- ordered Mg₀.₅Zn₁.₅Sn₀.₅Si₀.₅O₄ (R3m): HSE (remark: doubtful: it includes the strain energy of another functional's geometry) alloy formation enthalpy from the F-43m parent compounds Mg₄SnSiO₈ and Zn₄SnSiO₈ -2.135 meV atom⁻¹